Calculated properties

1. EuRu2As2 (I4/mmm): DFT (r2SCAN) phonon free energy at 50 K 30 meV per atom, phonon free energy at 100 K 26 meV per atom, phonon free energy at 200 K 5 meV per atom, phonon free energy at 298 K -26 meV per atom, phonon free energy at 600 K -164 meV per atom, phonon free energy at 1000 K -407 meV per atom